Calculated properties

crystal & system & functional & remark & result \\
\hline
gaseous SF5Cl & name: chloropentafluorosulfur & binary-encounter-Bethe (BEB) theory on Hartree-Fock orbitals with an ωB97M-V threshold & not checked against measurements & electron energy at the peak of the ionization cross section 110 eV \\
clean (110) surface of molybdenum & O atom (bonded to 2 H, and to Mo of the surface) of intact adsorbed H2O, coverage = 0.89/nm2 & RPBE ΔSCF on r2SCAN+rVV10 geometries & not checked against measurements; at best metastable, as a reacted form is lower & core-level O 1s binding-energy shift (relative to O bonded to 2 H in gaseous H2O, after adding the adsorbate-free surface's work function) -1.91 eV \\